Computed values

- Y6PTe3Se2 (C2/m): r2SCAN+rVV10 color coordinate L* 60, CIE 1976 a* coordinate 9, CIELAB b* (+ yellow, − blue) 14, metric chroma C*_ab 17
- Au2ZnAl (C2/m): DFT-r2SCAN Au 5d orbital occupancy per atom 9.7, mean energy of the filled gold 5d states measured from the Fermi level -5.70 eV, Zn 3d orbital occupancy per atom 10, mean energy of the filled zinc 3d states measured from the Fermi level -8.20 eV, Al 3p orbital occupancy per atom 2.7, mean energy of the filled aluminum 3p states measured from the Fermi level -4.80 eV
- TiTa3Al2C2 (P3m1, #156): DFT-r2SCAN elastic stiffness constant C11 357 GPa, elastic stiffness constant C12 117 GPa, elastic stiffness constant C13 112 GPa, elastic stiffness constant C33 333 GPa, elastic stiffness constant C44 152 GPa, elastic stiffness constant C14 4.5 GPa
- Rb2NbCl6 (I4/mmm): r2SCAN+rVV10 mean Nb spin moment together with the spin it induces in its surroundings 1 Bohr magnetons